{"compound": "B20 NiSi(001) surface", "space_group": "No. 198", "system": "6.7 Å slab", "method": "r²SCAN", "surface energy [J/m²]": 0.95}
{"compound": "Ag3Zn", "space_group": "Pm-3m", "system": "neutral Zn-on-Ag antisite, 32-atom cell, Ag-rich", "method": "MACE-MPA-0 (machine-learned potential)", "formation energy [eV]": 0.08}